Within r2SCAN meta-GGA, oxygen-site phosphorus (site 2 of 4) in CaYO4 in Cm, #8 (with 25% phosphorus) is found to have a density of states within about 0.4 eV of the Fermi level of 0.256 states/eV per atom.
Within r2SCAN meta-GGA, a neutral scandium vacancy defect (9-fold site) in Sc3IrGa3 in C2/m, #12 (relative to the pure elements, supercell of 42 atoms) is found to have a defect formation energy of 3.38 eV.
Within HSE06 hybrid DFT, MnAgIn2SeS3 in Cm is found to have a largest spin moment on one atom of 4.339 μB.
Within HSE06 hybrid DFT, a neutral Li-on-Y antisite in Li2LaYTe4 in P2/m (32-atom cell) (remark: doubtful: a hybrid seldom loses a moment, so this one has probably kept a false state from its start) is found to have a calculated widest gap near the Fermi level of 1.664 eV, a calculated gap between filled and empty levels of 0.000 eV, a net spin moment of the cell of 0.000 μB and a largest spin moment on one atom of 0.000 μB.
Within vdW-DF-cx, La2CoNiO6(11-20) in R-3, #148 (10.9 Å thick film) is found to have a density of states within about 0.2 eV of the Fermi level of 0.643 states/eV per atom and a largest spin moment on one atom of 1.371 μB.
A free-standing 2D crystal of Hf2Zr2S7Se in Cm, #8 (number of layers: 1) was studied in HSE12 (remark: doubtful: the k-mesh, or the interpolation on it, may be too coarse), where its calculated smallest direct gap equals 2.218 eV.
Within r2SCAN meta-GGA, a free-standing 2D crystal of Zr2TaSnSe8 is found to have a density of states within about 0.4 eV of the Fermi level of 0.219 states/eV per atom.
Within GAM, a free-standing 2D crystal of AsP is found to have a calculated widest gap near the Fermi level of 2.020 eV and a calculated gap between filled and empty levels of 2.020 eV.
Within DFT (PBEsol), MgZn2(001) in C2/c, #15 (7.2 Å thick film) is found to have a work function of 3.82 eV.
Within HSE06 hybrid DFT, a (100) surface slab of Ba2Cu2O3 (about 13 Å thick, orientation given in the ordered crystal's axes, with calcium in place of the outermost barium) is found to have a calculated band gap of 3.05 eV.
Within PBEsol+DMFT, ZnCoTe2O6 in P21/c is found to have a largest lasting moment of a d shell in the paramagnet of 2.888 μB and a largest instantaneous moment of a d shell of 2.910 μB.
The neutral lithium interstitial in MgCd7Se6Te2 in C2, #5 (relative to the pure elements, supercell of 32 atoms) was studied in vdW-DF-cx (remark: doubtful: it includes the strain energy of another functional's geometry), where its defect formation energy equals -0.31 eV.
Tellurium-site arsenic in Ra2TeF2 in I4/mmm, #139 (1/5 substitution) was studied in r2SCAN meta-GGA (remark: doubtful: the cell's symmetry or starting geometry may have kept it from a lower structure), where its substitution energy equals 2.72 eV.
Within HISS, Zn5SeTe4(100) in I-4m2, #119 (4.2 Å thick film) is found to have a calculated smallest direct gap of 3.168 eV.
Within DFT (PBEsol), MgScPt(001) in Pnma, #62 (16.5 Å thick film) is found to have a work function of 3.43 eV.
MgNiN(110) in P4/mmm, #123 (6.6 Å thick film) was studied in DFT (PBEsol), where its density of states within about 0.2 eV of the Fermi level equals 0.538 states/eV per atom, its spin polarisation near the Fermi level equals -3.83 % and its largest spin moment on one atom equals 0.320 μB.